Compound & Space group & Case & Functional & Remark & Result \\
\hline
Al2 Cu1 H1 O4 & P21/m & - & r2SCAN+D4 & - & volume 8.8 Å³/atom \\
Al1 Cu1 I4 & P-43n & - & HSE & - & theoretical band gap 4.09 eV \\
Ca1 Cr1 O6 Te1 & P-31c & (10-11) face & r²SCAN & may be polar & surface energy 1.01 J/m2 \\
Cd14SnSe16 & Cm & - & r2SCAN+rVV10 & - & static dielectric constant 10.5 \\
Co1 Se4 Zn3 & I-42m & (102) face & r²SCAN & - & ionization potential 5.88 eV \\
B11 C12 N9 & Fmm2 & neutral V_N & r²SCAN & - & change of the net moment by a vacancy 1 μB \\
As1 Fe1 Nb1 & F-43m & - & r²SCAN & - & density 8.18 g/cm³; energy above competing phases 79 meV/atom; cohesive energy 5.10 eV/atom \\
Be2 Si3 Sr3 Zn1 & Cmcm & - & r²SCAN & - & density 3.55 g/cm³; energy above competing phases 28 meV/atom; cohesive energy 3.56 eV/atom; states at Fermi level 0.20 per eV per atom \\
F4 K3 O2 Sn1 Tl1 & Aea2 & - & r2SCAN+rVV10 & - & formation energy -2.43 eV/atom \\
Ag6 Al2 Mg1 & Immm & (013) face & the study of adsorption in HSE06+D4 (starting from r2SCAN's structures) & - & adsorption energy of O by HSE06+D4 -0.87 eV \\
Cr2 O12 Sn1 Zr2 & Pbcn & - & r²SCAN & - & formation energy -2.36 eV/atom \\
Mg1 Pt1 Te1 & F-43m & (111) face & r2SCAN+rVV10 & - & surface energy 0.96 J/m2 \\
Co1 Ge1 Nd1 & P4/nmm & - & r2SCAN+rVV10 & - & formation energy -0.62 eV/atom \\
La2MgHfO6 & R-3 & - & r2SCAN+U & - & formation energy -3.71 eV/atom \\
Ac6AsS5 & P63/mmc & - & r²SCAN & - & magnetic moment 0.00 μB/atom \\
As1 Cr1 O3 & Pnma & - & r2SCAN+U & - & magnetic moment 0.00 μB/atom \\
ordered SnSe0.75S1.25 & R3m & - & r2SCAN+rVV10 & - & binding energy of a hydrogen-like donor 30.5 meV; orbital radius of a hydrogen-like donor 17.4 Å; static permittivity that screens a point charge 13.6 \\
Cd1 Cu4 Tb1 & F-43m & (110) face & r²SCAN & - & work function 4.18 eV \\
B8 Bi1 Pb1 Zr5 & P3m1 & - & r2SCAN+rVV10 & - & density 7.72 g/cm³; cohesive energy 6.61 eV/atom; states at Fermi level 0.252 per eV per atom \\
Ge1 Sc2 Te1 & P4/nmm & - & r²SCAN & - & magnetic moment 0.00 μB/atom \\
K1 Pt4 U2 & Immm & - & r²SCAN & - & largest atomic moment 2.07 μB; magnetisation 0.00 T; size of the spin polarisation at Fermi level 0.00 %; lead of parallel spins over the best other order -48 meV per magnetic atom \\
Ba4 Hf1 O12 Pt2 Ti1 & R3m & - & HSE & - & theoretical band gap 4.01 eV \\
Cd2 O4 Si1 & Pnma & neutral V_Cd, at the Cd-rich extreme & r²SCAN & - & formation energy 5.51 eV \\
Ga2 Lu3 O18 Sc1 Sr9 & P-3c1 & (10-10) face & r²SCAN & - & surface energy 1.28 J/m2 \\
In3 O2 Ti9 & C2/m & (001) face & RPBE & - & adsorption energy of H by RPBE -1.21 eV \\
BaPtAl3 & I4mm & (103) surface & r²SCAN & - & surface energy 0.89 J/m2 \\
Ca2MgSn2S5 & R-3m & - & DD-RSH-CAM with spin-orbit coupling & - & theoretical excess of the least direct gap over the band gap by DD-RSH-CAM 0.00 eV \\
ordered Cd0.2Zn0.8Te & P3m1 & (10-11) face & r2SCAN+rVV10 & may be polar & surface energy 0.46 J/m2 \\
B16 Bi7 Hf12 Rb1 & P3m1 & - & r2SCAN+rVV10 & the magnetic order is undecided & largest atomic moment 0.08 μB; magnetisation 0.02 T; size of the spin polarisation at Fermi level 2 % \\
Mg11 O14 Ti3 & R3 & - & r²SCAN & - & largest atomic moment 0.40 μB; magnetisation 0.00 T; lead of parallel spins over the best other order -11 meV per magnetic atom \\
Zr2O2SeS & P4mm & - & r2SCAN+rVV10 & - & formation energy -2.72 eV/atom \\
Mo2 N3 Sc1 & R32 & - & r²SCAN & - & density 7.50 g/cm³; energy above competing phases 93 meV/atom; cohesive energy 5.94 eV/atom; states at Fermi level 0.05 per eV per atom \\